PBEsol on HSE06 geometries predicts that Si on C's site next to Ti on Si's site in 4H-SiC in P63mc (4H polytype, charge +3, spin 1/2, on the quasi-cubic site of C and the quasi-cubic site of Si, about Cs symmetry, nucleus: Si with 3 C at 1.78 to 1.88 Å and 1 Ti at 2.25 Å, 2.25 Å from the atom with the most spin) (remark: the ground state is unsure) has a net spin within the atom's Voronoi cell of -0.007 electrons. r²SCAN on HSE06 geometries gives the C-N pair (C_N–N_O) in sinoite (disilicon dinitride oxide) (charge +1, spin 1/2, about C1 symmetry, nucleus: Si with 1 O at 1.62 Å and 3 N at 1.72 to 1.76 Å, 5.57 Å from the atom with the most spin) a net spin within the atom's Voronoi cell of 0.004 electrons. HSE06 predicts that the Al-In pair (Al_Hf–In_Hf) in monoclinic hafnium dioxide in P2_1/c (charge -1, spin 1/2, about C1 symmetry, nucleus: Hf with 7 O at 2.03 to 2.29 Å, 2.13 Å from the atom with the most spin) (remark: this charge is never the stable one) has a net spin within the atom's Voronoi cell of -0.016 electrons, a N_s↑ − N_s↓ in the atom's PAW sphere of -0.001 electrons, a net p-electron spin within the atom's projector augmented-wave sphere of -0.001 electrons and an atomic d spin population ρ_d (PAW sphere) of -0.015 electrons. HSE06 predicts that the Mn-Li pair (Mn_Ga–Li_i) in gallium(III) nitride (GaN) (charge 0, spin 5/2, about Cs symmetry, nucleus: Ga with 4 N at 1.91 to 1.97 Å, 3.04 Å from the atom with the most spin) has a net spin within the atom's Voronoi cell of 0.008 electrons, a N_s↑ − N_s↓ in the atom's PAW sphere of 0.002 electrons, a net p-electron spin within the atom's projector augmented-wave sphere of 0.002 electrons and an atomic d spin population ρ_d (PAW sphere) of 0.003 electrons.